Calculated properties

[TASK] V_O–H complex near the a-ZrO2/a-Al2O3 interface, 0.9 angstroms inside the Al2O3 (amorphous) from interface 1 (remark: one site in one model; the passivant doesn't stay bonded at the defect; a nearby site is lower; a lower state of another sort isn't counted; includes a wider rearrangement of the stack; its depth differs with its charge; the same calculation in HSE06 missed its lab check): thermodynamic transition level ε(+3/+1) relative to the valence band maximum of amorphous ZrO2 = 2.15 eV